Simulation summary

Compound	Space group	Method	Calculated energy band gap [eV]
SnGeSi6	R3, No. 146	HSEsol+SOC	0.00